Simulation summary

- Ga1 Ge1 Y1 (space group #156), (11-20)-oriented surface, 4.1 Å thick layer: r2SCAN electron work function 4.29 eV
- Ir4Al (space group I4/m), (100) surface, 9.0 Å film: PBEsol electron work function 4.94 eV
- Ga1 Mg3 (space group #221), (111)-oriented surface, 12.4 Å thick layer: HISS electron work function 3.81 eV
- Mo3 S10 Ta1 W1 (space group #8), ultrathin sheet, layer count 2: HSE12s electron work function 6.12 eV
- Bi1 La1 Te1 Y1 (space group #160), (11-20)-oriented surface, 9.0 Å thick layer: LDA electron work function 3.61 eV
- Ni4 Sc3 Y1 (space group #166), (10-10)-oriented surface, 3.8 Å thick layer: PBEsol electron work function 2.73 eV
- Al1 Co1 Ti1 (space group #63), (010)-oriented surface, 10.4 Å thick layer: PBEsol electron work function 4.35 eV
- HfPd4Al3 (space group R-3m), (11-20) surface, 4.4 Å film: r2SCAN electron work function 4.53 eV
- Ni2 Si1 (space group #225), (111)-oriented surface, 15.2 Å thick layer: r2SCAN electron work function 4.50 eV [lab value: Ni2 Si1 (Pnma): work function = 4.94 eV]
- Ni3 Y2 (space group #64), (110)-oriented surface, 4.4 Å thick layer: PBEsol electron work function 3.31 eV
- Ta2VRu5 (space group Pbam), (100) surface, 10.7 Å film: r²SCAN+SOC electron work function 4.08 eV
- Co1 Rh4 (space group #87), (110)-oriented surface, 12.5 Å thick layer: r²SCAN+rVV10 electron work function 4.60 eV
- CrMnAl2 (space group P4mm), (110) surface, 6.1 Å film: HSEsol electron work function 4.57 eV
- Au5 La1 Y4, slab cut parallel to the (110) plane, approximately 10 Å thick, with Ag on the outermost Au sites: MS0 electron work function 3.21 eV
- Au1 Bi1 (space group #194), (10-10)-oriented surface, 7.9 Å thick layer: PBEsol electron work function 3.91 eV
- B2 Fe2 N3 Y3 (space group #139), (100)-oriented surface, 5.1 Å thick layer: HSE06 (remark: doubtful) electron work function 3.28 eV
- Pd2 Sb1 Sr1 (space group #62), (100)-oriented surface, 11.6 Å thick layer: r²SCAN+SOC electron work function 4.15 eV
- Ga2 Ni1 Rh3 (space group #123), (110)-oriented surface, 6.3 Å thick layer: r2SCAN electron work function 4.79 eV
- Fe1 Sb1 Zr1 (space group #186), (10-10)-oriented surface, 11.2 Å thick layer: r2SCAN electron work function 4.21 eV
- B4 Hf1 Nb2 (space group #71), (010)-oriented surface, 8.3 Å thick layer: rMS-RPBEl electron work function 4.18 eV
- Au1 Ga2 Sc3 (space group #123), (110)-oriented surface, 4.8 Å thick layer: r2SCAN electron work function 3.92 eV
- Mo1 Nb1, slab cut parallel to the (110) plane, approximately 9 Å thick, with Ta on the outermost Nb sites: HSE06 electron work function 4.69 eV
- Ta3W2Mo2 (space group P-1), (001) surface, 11.9 Å film: rev-vdW-DF2 electron work function 4.60 eV
- V3Te2 (space group I4/mmm), sheet, 2 layers: MS-PBEl electron work function 3.89 eV
- VNi, (110) film, about 9 Å thick ({100} on the underlying cubic axes), with Co for the outermost Ni: PBEsol electron work function 4.50 eV
- RhPd8 (space group I4/mmm), (110) surface, 11.6 Å film: r2SCAN electron work function 5.07 eV
- Pt2 Sn1 Y1, slab cut parallel to the (10-10) plane, approximately 12 Å thick, with Ni on the outermost Pt sites: r2SCAN electron work function 3.42 eV
- Ca2 Mg1 Rh3, slab cut parallel to the (10-10) plane, ~10 Å thick, indexed on the ordered crystal's axes, outermost Ca replaced by Ba: HSE06 electron work function 2.04 eV
- Fe2 Ni1 Se4 (space group #12), (001)-oriented surface, 5.2 Å thick layer: LDA electron work function 4.87 eV
- La5 Sn1 Te4 (space group #87), (110)-oriented surface, 14.4 Å thick layer: PBEsol electron work function 2.80 eV
- Al1 N2 Si1 Ti4 (space group #187), (11-20)-oriented surface, 5.9 Å thick layer: HSE06 electron work function 3.45 eV
- Al1 Ca1 Cu1 (space group #62), (100)-oriented surface, 14.0 Å thick layer: GAM electron work function 3.71 eV